Computed values

crystal & space group & case & functional & result \\
\hline
KLaSn2O6 & I-42m & -2.25% biaxial strain in the (001) plane & DFT (PBEsol) & lattice parameter along the a axis 5.530 Å; lattice parameter c 8.422 Å; crystal density 6.594 g/cc; avg. NN distance rNN 2.149 Å; shortest K–neighbor distance in the first coordination shell 2.704 Å; largest K–ligand distance in the first coordination shell 3.475 Å \\
Bi₄Pt₄GdLa₃ & P-43m, No. 215 & - & DFT (PBE) & lattice parameter along the a axis 6.929 Å; crystal density 10.93 g/cc; avg. NN distance rNN 2.979 Å; shortest Gd–neighbor distance in the first coordination shell 2.935 Å; largest Gd–ligand distance in the first coordination shell 2.935 Å \\